Relaxed structures from a DFT study of randomly placed Ru atoms on Ti sites in TiSi2 (Fddd); 2.9 per 100 lattice sites, or 9% of the Ti sites

They can include metastable forms, forms that only their symmetry keeps from distorting, and reference structures, such as a clean host or a free molecule. Many lattices were held, and may come from another functional. Learned potentials proposed many of the starting structures, and made any amorphous part.

A periodic cell (6 Ru, 140 Si and 64 Ti atoms), relaxed in PBEsol with the lattice free:
210
Lattice="-4.7278 -12.2254 4.251 4.731 4.0743 12.7545 -11.8217 8.1504 4.2487" pbc="T T T"
Ru -3.571 -2.042 2.134
Si -1.161 -0.669 2.105
Si -3.542 0.721 2.113
Si -1.178 -3.395 2.155
Si -4.736 -10.859 4.218
Ti -4.709 -8.149 4.245
Ti -7.093 -4.054 4.244
Si -2.378 -1.306 4.218
Ti -4.733 0.037 4.25
Ti -0.012 -0.015 4.225
Si -7.094 1.333 4.249
Si -2.362 1.319 4.241
Si -9.46 2.74 4.247
Ti -7.099 4.09 4.249
Si -2.362 -6.809 4.256
Si -4.734 -5.377 4.251
Ti -2.399 -4.074 4.272
Si -4.735 -2.801 4.252
Si -7.085 -1.315 4.27
Si -4.721 2.756 4.252
Si -9.457 5.377 4.257
Si -3.547 -0.698 6.349
Ti -5.885 -10.202 6.354
Si -3.538 -8.873 6.38
Si -8.265 -8.844 6.375
Si -10.637 -7.451 6.375
Si -5.904 -7.456 6.362
Ti -8.274 -6.112 6.371
Ti -3.538 -6.11 6.383
Si -10.647 -4.796 6.368
Si -5.908 -4.816 6.375
Si -1.181 -4.783 6.384
Si -8.268 -3.415 6.374
Si -3.537 -3.383 6.395
Ru -10.685 -2.075 6.382
Ru -5.929 -2.047 6.376
Ti -1.211 -2.043 6.374
Si -13.016 -0.698 6.385
Si -8.251 -0.651 6.369
Si -1.182 0.713 6.367
Si -10.648 0.752 6.374
Si -5.917 0.755 6.386
Ti -13.009 2.033 6.376
Ti -8.283 2.044 6.38
Ti -3.555 2.02 6.373
Ti 1.198 2.041 6.372
Si -10.65 3.369 6.379
Si -5.912 3.382 6.375
Si -1.181 3.352 6.377
Si -8.279 4.8 6.386
Si -3.543 4.768 6.376
Ti -10.651 6.101 6.384
Ti -5.924 6.13 6.366
Si -8.277 7.418 6.368
Si -4.715 -9.494 8.491
Ti -2.337 -8.17 8.497
Ti -7.08 -8.146 8.499
Si -9.45 -6.817 8.506
Si -4.711 -6.83 8.497
Si -11.797 -5.395 8.492
Si -7.093 -5.403 8.51
Si -2.373 -5.383 8.541
Ti -9.447 -4.063 8.494
Ti -4.718 -4.112 8.523
Ti -0.007 -4.076 8.502
Ru -14.1 -4.031 8.48
Si -7.094 -2.772 8.477
Si -2.373 -2.756 8.503
Si -11.776 -2.747 8.518
Si -14.161 -1.322 8.503
Si -9.45 -1.286 8.464
Si -4.745 -1.297 8.479
Si -0.001 -1.332 8.488
Ti -11.807 0.007 8.513
Ti -7.127 -0.004 8.514
Ti -2.394 -0.019 8.481
Si -9.464 1.306 8.517
Si -4.742 1.312 8.517
Si -0.005 1.338 8.493
Si -11.832 2.745 8.504
Si -2.362 2.733 8.503
Si -7.099 2.754 8.512
Si 2.384 2.755 8.514
Ti -9.472 4.072 8.501
Ti -4.732 4.073 8.506
Ti 0.031 4.086 8.484
Si -11.84 5.42 8.515
Si -7.094 5.408 8.509
Si -2.361 5.4 8.495
Si -9.463 6.826 8.5
Si -3.559 -7.481 10.6
Ti -5.887 -6.116 10.621
Ru -1.109 -6.146 10.602
Si -8.268 -4.79 10.623
Si -5.914 -3.365 10.626
Si -15.352 -3.34 10.59
Si -10.624 -3.345 10.631
Si -1.188 -3.338 10.627
Ti -12.974 -2.006 10.635
Ti -8.289 -2.047 10.598
Ti -3.564 -2.044 10.62
Ti 1.173 -2.038 10.626
Si -10.618 -0.746 10.643
Si -5.93 -0.705 10.619
Si -1.193 -0.695 10.614
Si -13.003 0.708 10.625
Si -3.548 0.701 10.629
Si 1.179 0.714 10.625
Ti -5.941 2.016 10.645
Ti -1.174 2.029 10.637
Ti -10.65 2.055 10.623
Si -8.289 3.358 10.625
Si -3.543 3.369 10.632
Si 1.189 3.362 10.626
Si -10.648 4.788 10.626
Si -5.911 4.766 10.636
Si -1.17 4.78 10.621
Ti -8.282 6.112 10.631
Ti -3.538 6.107 10.625
Si -5.911 7.437 10.631
Si -10.656 7.452 10.62
Si -8.265 8.844 10.635
Si -3.575 -4.75 10.662
Si -8.301 0.744 10.668
Si -2.346 -6.855 12.714
Si 0 -5.367 12.737
Si -14.178 -2.768 12.74
Si -7.077 -1.363 12.723
Si -2.37 -1.333 12.745
Ti -4.748 -0.003 12.75
Ti 0 -0.016 12.742
Si -11.837 1.316 12.731
Ti 2.386 4.089 12.737
Si -9.466 5.416 12.749
Si 0.014 5.395 12.739
Ti -9.458 8.146 12.748
Si -9.46 -5.422 12.751
Si -4.722 -5.423 12.763
Ti -11.816 -4.061 12.75
Ti -7.093 -4.079 12.754
Ti -2.354 -4.066 12.76
Si -9.446 -2.795 12.762
Si -4.727 -2.755 12.759
Si 0.001 -2.761 12.751
Si -11.824 -1.333 12.77
Ru -9.518 0.037 12.785
Si -2.37 1.34 12.752
Si 2.357 1.293 12.782
Si -7.08 1.356 12.783
Si -4.724 2.748 12.756
Si -9.469 2.753 12.756
Si 0.016 2.775 12.769
Ti -7.104 4.068 12.761
Ti -2.338 4.06 12.761
Si -4.725 5.402 12.753
Si -7.088 6.811 12.755
Si -2.358 6.809 12.754
Ti -4.727 8.156 12.757
Si -7.092 9.468 12.771
Si -8.273 -0.753 14.839
Si -1.155 -7.44 14.858
Ti -3.517 -6.112 14.868
Si -5.902 -4.781 14.882
Si -1.176 -4.771 14.876
Si -8.275 -3.364 14.885
Si -3.551 -3.365 14.879
Si 1.185 -3.355 14.87
Ti -10.634 -2.04 14.891
Ti -5.933 -2.014 14.863
Ti -1.179 -2.03 14.87
Si -12.983 -0.719 14.887
Si -3.549 -0.711 14.871
Si 1.181 -0.734 14.879
Si -10.611 0.722 14.9
Si -5.921 0.706 14.884
Si -1.204 0.698 14.862
Ti -8.28 2.045 14.898
Ti -3.54 2.037 14.897
Si -10.615 3.377 14.871
Si -5.898 3.37 14.884
Si -1.185 3.379 14.896
Si -8.274 4.802 14.886
Si -3.538 4.789 14.873
Ti -5.908 6.108 14.881
Ti -1.166 6.104 14.884
Si -8.276 7.446 14.882
Si -3.541 7.44 14.874
Si -5.909 8.868 14.881
Ti -8.255 10.215 14.905
Si -2.359 -5.39 17
Ti -4.721 -4.072 17.008
Si -7.088 -2.76 16.994
Si -2.359 -2.739 16.995
Si -9.451 -1.327 17.01
Si -4.73 -1.32 16.988
Ti -11.791 -0.015 17.016
Ti -7.103 -0.012 16.989
Si -9.451 1.329 17.007
Si -4.729 1.304 17.028
Si -7.079 2.783 17.023
Ti -9.452 4.043 17.005
Ti -4.707 4.071 17.011
Si -7.088 5.399 17.004
Si -9.458 6.833 16.998
Ti -7.11 8.166 17.021
Si -7.131 10.852 17.033
Ti -8.268 -2.038 19.128
Si -8.283 0.719 19.11
Ti -10.618 2.051 19.116
Si -10.635 -0.751 19.179

A periodic cell (6 Ru, 140 Si and 64 Ti atoms), relaxed in PBEsol with the lattice free:
210
Lattice="-11.8266 -4.0788 -0.0044 2.366 -12.2295 8.4992 -2.3603 8.1572 12.7535" pbc="T T T"
Ti -10.639 -6.114 2.121
Si -8.283 -4.811 2.127
Si -10.647 -3.365 2.128
Si -5.903 -3.383 2.118
Si -1.159 -3.332 2.127
Ti -8.277 -2.038 2.118
Ti -3.534 -2.027 2.107
Si -5.91 -0.696 2.118
Si -1.176 -0.713 2.119
Si -2.375 -6.872 4.249
Si 0.001 -5.431 4.248
Si -9.45 -2.744 4.239
Si -4.746 -2.709 4.218
Si 0.003 -2.719 4.25
Si -11.829 -1.331 4.247
Si -7.095 -1.328 4.246
Si -2.366 -1.303 4.247
Ru -9.519 -8.154 4.264
Ti -4.735 -8.136 4.257
Si -7.075 -6.799 4.284
Si -9.459 -5.381 4.251
Si -4.739 -5.419 4.279
Ti -11.824 -4.089 4.253
Ti -7.081 -4.083 4.255
Ru -2.307 -4.056 4.252
Ti -4.722 -0.005 4.25
Si -2.368 1.344 4.252
Ti -5.936 -10.173 6.349
Si -8.294 -8.879 6.335
Si -3.53 -3.347 6.333
Si -8.285 -11.519 6.364
Ti -10.67 -10.216 6.354
Si -3.561 -8.868 6.38
Si 1.178 -8.871 6.363
Si -5.916 -7.457 6.396
Si -10.664 -7.397 6.383
Si -1.185 -7.425 6.375
Ti -8.308 -6.125 6.395
Ti -3.525 -6.111 6.39
Si -10.644 -4.812 6.374
Si -5.908 -4.768 6.386
Si -1.173 -4.836 6.377
Si -8.27 -3.371 6.373
Ti -10.64 -2.052 6.358
Ti -5.89 -2.055 6.358
Ti -1.16 -2.011 6.361
Si -8.272 -0.697 6.374
Si -3.539 -0.702 6.377
Si -10.649 0.748 6.397
Si -5.917 0.702 6.38
Si -1.179 0.737 6.366
Ti -3.53 2.053 6.392
Si -1.182 3.349 6.397
Si -9.461 -14.968 8.496
Si -7.101 -13.556 8.498
Si -2.365 -13.572 8.49
Ti -9.478 -12.223 8.482
Ti -4.741 -12.235 8.5
Ti 0.005 -12.225 8.503
Si -7.104 -10.9 8.491
Si -2.367 -10.891 8.5
Si -9.465 -9.502 8.462
Si -4.751 -9.486 8.499
Si -0.011 -9.493 8.494
Ti -7.127 -8.146 8.49
Ti -2.37 -8.14 8.497
Si -9.45 -6.802 8.52
Si -4.737 -6.824 8.509
Si -0.007 -6.839 8.498
Si -11.826 -5.407 8.497
Si -7.088 -5.403 8.504
Si -2.385 -5.421 8.519
Ti -9.466 -4.082 8.489
Ti -4.707 -4.079 8.487
Ru -0.009 -4.078 8.489
Si -11.823 -2.757 8.489
Si -7.087 -2.742 8.497
Si -2.37 -2.727 8.473
Si -9.45 -1.352 8.479
Si -4.727 -1.318 8.495
Ru -11.83 -0.026 8.462
Ti -7.12 0.017 8.521
Ti -2.346 -0.004 8.498
Si -9.46 1.334 8.545
Si -4.73 1.323 8.501
Si -7.089 2.737 8.498
Si -2.38 2.708 8.525
Ti -4.714 4.075 8.505
Si -8.281 -12.925 10.612
Si -5.925 -11.52 10.63
Si -1.189 -11.518 10.619
Ti -8.306 -10.172 10.6
Ti -3.556 -10.191 10.626
Ti 1.18 -10.191 10.62
Si -10.656 -8.889 10.596
Si -5.92 -8.854 10.614
Si -1.19 -8.857 10.631
Si -8.285 -7.455 10.633
Si -3.549 -7.448 10.631
Si 1.169 -7.428 10.625
Ti -10.647 -6.092 10.637
Ti -5.916 -6.108 10.628
Ti -1.187 -6.127 10.633
Si -8.277 -4.771 10.616
Si -3.547 -4.78 10.634
Si -10.636 -3.351 10.624
Si -5.914 -3.361 10.616
Si -1.183 -3.339 10.605
Ti -8.29 -2.016 10.617
Ti -3.532 -2.044 10.612
Si -10.64 -0.739 10.598
Si -5.9 -0.721 10.621
Si -1.173 -0.726 10.629
Si -12.993 0.702 10.58
Si -3.542 0.697 10.621
Ti -5.913 2.032 10.634
Ti -1.164 2.02 10.63
Si -8.253 3.398 10.616
Si -3.533 3.376 10.636
Si -5.907 4.788 10.624
Ti -3.5 6.093 10.608
Si -8.269 0.695 10.66
Ru -10.612 2.066 10.66
Si -9.472 -10.902 12.735
Si -7.106 -9.487 12.747
Ti -9.474 -8.155 12.74
Ti -4.736 -8.155 12.748
Si -7.096 -6.831 12.749
Si -9.45 -5.417 12.749
Si -0.013 -5.398 12.749
Ti -11.817 -4.067 12.745
Ti -7.084 -4.093 12.739
Si -9.445 -2.742 12.736
Si -11.809 -1.291 12.74
Si -2.368 -1.339 12.742
Ti -4.737 0.018 12.745
Si -11.798 1.276 12.739
Si -2.364 1.34 12.743
Ti -2.322 4.089 12.74
Si -4.72 5.411 12.736
Ti -7.107 -12.249 12.757
Si -4.741 -10.896 12.758
Si -2.367 -9.493 12.754
Ti 0.002 -8.146 12.754
Si -2.365 -6.816 12.759
Si -4.729 -5.403 12.751
Ti -2.371 -4.068 12.759
Si -4.718 -2.783 12.764
Si 0.005 -2.746 12.754
Si -7.091 -1.308 12.775
Ti -9.458 -0.024 12.779
Si -7.098 1.326 12.765
Si -9.456 2.776 12.751
Si -4.712 2.758 12.752
Ti -11.818 4.089 12.767
Ti -7.094 4.064 12.751
Si -9.455 5.389 12.755
Si -2.35 6.819 12.752
Si -8.288 -3.397 14.848
Ti -10.63 -10.183 14.868
Ti -5.943 -10.198 14.898
Si -8.279 -8.883 14.874
Si -3.547 -8.85 14.879
Si -5.91 -7.462 14.874
Si -1.175 -7.452 14.871
Si -10.644 -7.445 14.872
Ti -8.266 -6.112 14.872
Ti -3.544 -6.108 14.887
Si -10.642 -4.796 14.866
Si -5.904 -4.794 14.876
Si -1.174 -4.784 14.881
Si -3.518 -3.393 14.893
Ru -5.906 -2.054 14.867
Ti -10.631 -2.05 14.863
Ti -1.19 -2.026 14.876
Si -13 -0.733 14.885
Si -8.291 -0.67 14.898
Si -3.534 -0.684 14.851
Si -1.175 0.731 14.867
Si -10.645 0.753 14.917
Si -5.899 0.766 14.885
Ti -8.271 2.034 14.914
Ti -3.533 2.044 14.883
Si -5.891 3.361 14.911
Si -9.434 -9.456 17.028
Ti -7.094 -8.132 17.001
Si -9.454 -6.827 16.988
Si -4.723 -6.822 17.004
Si 0.008 -6.807 16.976
Si -11.818 -5.425 16.994
Si -7.088 -5.383 17.002
Si -2.356 -5.415 17.013
Ti -9.449 -4.059 16.977
Ti -4.726 -4.082 17.01
Ti 0.035 -4.101 17.018
Si -11.825 -2.766 16.992
Si -7.093 -2.775 16.977
Si -2.359 -2.735 17.006
Si -9.436 -1.362 16.974
Si -4.742 -1.305 16.978
Ti -2.381 0.002 16.986
Si -10.631 -8.843 19.148
Si -8.269 -7.411 19.131
Ti -10.632 -6.118 19.125
Ti -5.91 -6.113 19.121
Si -8.274 -4.767 19.116
Si -3.53 -4.783 19.132
Si -5.913 -3.366 19.125
Si -1.175 -3.38 19.127
Ti -3.554 -2.041 19.115

A periodic cell (6 Ru, 140 Si and 64 Ti atoms), relaxed in PBEsol with the lattice free:
210
Lattice="-11.8239 -0.004 -4.2467 -2.3712 -12.2386 8.5 -2.3653 8.1579 12.7499" pbc="T T T"
Ti -10.647 -2.045 -2.126
Si -8.274 -0.72 -2.126
Si -10.638 0.711 -2.125
Si -11.833 -5.387 -0.03
Ti -9.481 -4.103 -0.007
Si -11.832 -2.765 0.008
Si -7.096 -2.753 0.001
Si -9.458 -1.355 0.003
Si -4.732 -1.338 0.002
Ti -11.819 0 0.008
Ti -7.102 0.007 -0.009
Ti -2.363 0.007 -0.004
Si -9.458 1.301 0.004
Si -13.011 -7.444 2.119
Ti -10.653 -6.124 2.117
Si -13.014 -4.792 2.118
Si -8.284 -4.812 2.12
Si -10.655 -3.374 2.124
Si -5.917 -3.382 2.125
Si -1.187 -3.338 2.127
Ti -13.013 -2.051 2.127
Ti -8.282 -2.053 2.133
Ti -3.545 -2.038 2.13
Si -10.65 -0.724 2.137
Si -5.917 -0.703 2.12
Si -1.186 -0.68 2.13
Si -13.006 0.687 2.143
Si -8.282 0.713 2.134
Si -3.548 0.699 2.122
Ti -10.638 2.019 2.142
Ti -5.926 2.056 2.104
Si -12.999 3.371 2.139
Si -11.84 -6.824 4.243
Ti -4.733 0.003 4.245
Si -7.098 1.336 4.246
Si -4.731 2.746 4.246
Ti -11.814 4.07 4.24
Si -11.846 -9.507 4.269
Ru -9.485 -8.142 4.251
Si -7.083 -6.802 4.272
Si -9.464 -5.39 4.254
Si -4.727 -5.403 4.253
Ti -11.833 -4.098 4.258
Ti -7.104 -4.08 4.253
Ti -2.37 -4.071 4.255
Si -9.47 -2.746 4.258
Si -4.737 -2.739 4.255
Si -11.836 -1.347 4.254
Si -7.103 -1.332 4.256
Si -2.368 -1.331 4.255
Ti -9.47 -0.007 4.26
Si -11.838 1.323 4.272
Si -2.365 1.325 4.253
Si -9.465 2.745 4.256
Si -8.296 -8.894 6.331
Si -8.277 -11.529 6.368
Ti -10.648 -10.235 6.373
Ti -5.93 -10.173 6.359
Si -13.003 -8.893 6.41
Si -3.553 -8.877 6.377
Si -10.649 -7.405 6.38
Si -5.917 -7.446 6.386
Ti -13.003 -6.129 6.36
Ti -8.299 -6.136 6.402
Ti -3.559 -6.115 6.368
Si -10.644 -4.819 6.383
Si -5.916 -4.783 6.384
Si -13.021 -3.372 6.371
Si -8.28 -3.366 6.391
Si -3.555 -3.367 6.376
Ti -10.656 -2.055 6.387
Ti -5.918 -2.047 6.379
Si -13.022 -0.701 6.381
Si -8.284 -0.708 6.388
Si -3.549 -0.7 6.373
Si -10.65 0.699 6.394
Si -5.919 0.703 6.373
Ti -13.043 2.023 6.41
Ti -8.282 2.031 6.38
Ti -3.542 2.046 6.37
Si -10.646 3.369 6.377
Si -5.911 3.369 6.366
Si -12.997 4.777 6.371
Si -8.266 4.781 6.371
Si -7.1 -10.917 8.488
Si -2.366 -10.904 8.503
Si -14.21 -9.533 8.531
Si -9.458 -9.512 8.472
Si -4.741 -9.471 8.498
Ru -11.814 -8.163 8.499
Ti -7.117 -8.167 8.479
Ti -2.37 -8.138 8.517
Si -4.733 -6.855 8.518
Si -14.209 -6.805 8.482
Si -9.443 -6.812 8.514
Si -11.837 -5.397 8.502
Si -7.088 -5.371 8.533
Si -2.385 -5.411 8.487
Ti -14.231 -4.083 8.497
Ti -9.451 -4.108 8.521
Ti -4.744 -4.066 8.501
Si -7.096 -2.765 8.506
Si -11.833 -2.748 8.513
Si -2.376 -2.74 8.491
Si -14.206 -1.356 8.478
Si -9.467 -1.344 8.517
Si -4.729 -1.313 8.494
Ti -11.864 0.003 8.529
Ti -7.092 0.008 8.512
Ti -2.38 -0.006 8.512
Si -9.461 1.335 8.51
Si -4.737 1.328 8.495
Si -11.823 2.735 8.498
Si -7.096 2.745 8.498
Si -2.362 2.743 8.51
Ti -14.192 4.107 8.501
Ti -9.462 4.078 8.502
Ti -4.728 4.079 8.497
Si -11.821 5.422 8.497
Si -7.093 5.42 8.487
Si -2.353 5.396 8.502
Si -14.186 6.839 8.5
Si -9.449 6.815 8.499
Si -14.19 1.347 8.553
Ti -3.538 -10.175 10.64
Si -10.65 -8.912 10.604
Si -5.922 -8.866 10.62
Si -8.303 -7.482 10.604
Si -3.528 -7.475 10.635
Si -13.007 -7.431 10.598
Ti -10.641 -6.111 10.629
Ru -5.914 -6.141 10.632
Si -13.008 -4.81 10.624
Si -8.294 -4.758 10.649
Si -3.537 -4.764 10.598
Si -10.654 -3.366 10.625
Si -5.907 -3.282 10.64
Ti -13.052 -2.022 10.612
Ti -3.572 -2.048 10.622
Si -10.638 -0.714 10.634
Si -8.275 0.698 10.632
Ti -10.66 2.031 10.635
Ti -5.909 2.052 10.623
Si -12.984 3.404 10.606
Si -8.276 3.375 10.624
Si -3.551 3.351 10.635
Si -10.641 4.781 10.629
Si -5.914 4.794 10.619
Ti -8.271 6.115 10.626
Ti -3.538 6.122 10.624
Si -5.907 7.455 10.619
Ti -8.245 -2.032 10.654
Si -5.897 -0.727 10.658
Si -13.001 0.689 10.66
Si -3.561 0.75 10.653
Ti -9.451 -8.145 12.725
Si -7.097 -6.874 12.722
Si -11.827 -6.844 12.742
Si -14.194 -5.421 12.749
Si -4.733 -5.378 12.719
Ti -11.818 -4.085 12.748
Si -9.456 -2.748 12.74
Ru -4.735 0.025 12.733
Si -7.098 1.349 12.732
Si -4.732 5.407 12.741
Ti -4.721 -8.174 12.752
Si -9.455 -5.435 12.754
Ti -7.085 -4.103 12.754
Si -14.195 -2.757 12.757
Si -4.742 -2.827 12.767
Si -11.837 -1.338 12.75
Si -7.103 -1.335 12.8
Ti -14.218 -0.02 12.75
Ti -9.439 -0.028 12.777
Si -11.839 1.328 12.766
Si -9.46 2.742 12.759
Si -4.719 2.794 12.773
Ti -7.071 4.057 12.758
Si -3.559 -0.71 14.833
Si -5.913 0.704 14.836
Si -5.912 -7.465 14.869
Ti -13.002 -6.119 14.871
Ti -8.259 -6.116 14.861
Ti -3.541 -6.14 14.855
Si -15.371 -4.784 14.884
Si -10.64 -4.805 14.874
Si -5.91 -4.849 14.878
Si -13.001 -3.371 14.87
Si -8.3 -3.413 14.855
Si -3.544 -3.402 14.89
Ti -10.631 -2.052 14.859
Ru -5.902 -2.059 14.875
Ti -15.364 -2.031 14.876
Si -13.006 -0.748 14.897
Si -8.303 -0.68 14.903
Si -10.651 0.734 14.902
Ti -8.263 2.001 14.879
Ru -3.562 2.049 14.9
Si -5.928 3.394 14.896
Si -7.094 -5.39 17.008
Ti -14.181 -4.068 17.004
Ti -9.445 -4.06 16.982
Ti -4.733 -4.091 17.007
Si -11.823 -2.775 16.991
Si -7.09 -2.778 16.972
Si -9.431 -1.371 16.979
Si -4.735 -1.281 16.972
Ti -7.082 0.02 16.991
Si -4.741 1.283 16.974
Si -5.912 -3.357 19.121
